[hybrid DFT (HSE06)] Cs2OsO2F4 [C2/m], (010) surface, 9.5 Å film: γ_surf = 0.27 J/m²